| formula | system | functional | d(Mo_ads–Cu_surf), shortest [Å] | d(O_ads–Cu_surf), shortest [Å] | d(Cl_ads–Cu_surf), shortest [Å] | height of the precursor Mo atom above the topmost heavy atom of the undisturbed layer [Å] | net Bader charge on the adsorbed molecule [e] |
|---|---|---|---|---|---|---|---|
| bare Cu(110) | MoO2Cl2 adsorbed on a full inhibitor layer of aniline (bound by aniline → C6H6N* + ½ H2; 3.7 per nm²), less one molecule per cell,, 1.08 nm² cell | r2SCAN+rVV10 | 2.69 | 1.90 | 2.23 | -3.2 | -1.06 |